Cd2 S1 Se1 Te1 Zn1 (No. 44)
functional: GW (G₀W₀@r2SCAN)
theoretical electronic band gap: 1.52 eV